DFT results

Within r²SCAN, the (001) surface of Sr2PdO3 (space group Immm) (19.1 Å thick film) is found to have a surface energy γ of 0.73 J/m².